DFT results

r²SCAN+rVV10 gives B1 Hg1 Na1 S3 in P-6c2 an average volume per atom of 22.1 Å^3/atom.
DFT-r2SCAN gives Br1 N1 Zn2 in Ima2 an E_f of -0.48 eV per atom.